r2SCAN run on LaPtGe2 in Cmcm finished: density of states N(E) averaged over approximately EF ± 0.4 eV = 0.353 states/eV per atom
M08-SO run on BiCdBaH in P4/nmm, tetragonal finished: calculated electronic band gap = 2.2 eV
r2SCAN run on Ga2ZnS4 in P-42m, tetragonal (remark: doubtful) finished: hole effective mass (harmonic mean over directions) = 0.549 m_e
r2SCAN-L run on MoWGe4 in Cmmm, 1 + 1 superlattice finished: density of states N(E) averaged over approximately EF ± 0.4 eV = 0.258 states/eV per atom
PBEsol run on Zr2HfTiSi4 in Pm, 1 + 1 superlattice finished: volume per atom = 17 Å³/atom
PET-MAD-S 1.6 (machine-learned potential) run on Pd3Cu2Sb in Cmmm finished: θD from elastic constants = 277.1 K
PBEsol run on RuCoFeCr in I-4m2, tetragonal, 3 + 3 superlattice (remark: doubtful) finished: magnetic moment = 0.0 μB per atom
LDA run on Ca2SiGeO6 in Fm-3m, 1 + 1 superlattice finished: volume per atom = 9 Å³/atom
HSE06 run on CuCNSe in R3m, rhombohedral finished: density = 3.412 g/cm3, average nearest-neighbor distance = 1.515 angstrom, a = 4.110 angstrom, c = 16.82 angstrom, average Se nearest-neighbor distance = 1.821 angstrom
PBEsol run on GaInAg2O4 in P2/m, monoclinic, 1 + 1 superlattice finished: hole effective mass (harmonic mean over directions) = 0.676 m_e
PET-OMat-S (machine-learned potential) run on In6ZrHf in I4mm, tetragonal, 1 + 1 superlattice finished: K0 = 75 GPa
LDA run on MnVNbZr in P4/mmm, tetragonal, 1 + 1 superlattice (remark: doubtful: it includes the strain energy of another functional's geometry) finished: E_f = 0.1 eV atom⁻¹
HSE06 run on In2CuNi5 in R-3m, rhombohedral finished: E_f = 0.0 eV atom⁻¹
PBEsol run on RhLiZnGa in Pm, 1 + 1 superlattice finished: E_f = -0.4 eV atom⁻¹
LDA run on Sn2Ni2SrBa in Cm, monoclinic, 1 + 1 superlattice (remark: doubtful: it includes the strain energy of another functional's geometry) finished: E_f = -0.4 eV atom⁻¹
PBEsol run on SnNb2SiAs2 in P-4m2, tetragonal, 1 + 1 superlattice finished: calculated electronic band gap = 0.0 eV